Computed values

crystal; space group; system; method; result
rhombohedral SiTe3Zn; R3m; nanosheet, 2 layers thick; rev-vdW-DF2; "average nearest-neighbor distance 2.732 Å; height difference Δz between the highest and lowest atoms 16.49 Å; mean spacing of neighbouring layers 9.806 Å"
(11-20) rhombohedral ordered Cd0.5Zn0.5O surface; R3m; t_film = 5.0 Å; GGA-PBEsol; "average nearest-neighbor distance 1.940 Å; film thickness measured between the outermost atomic centers 3.604 Å; separation of the closest pair of atoms 1.847 Å"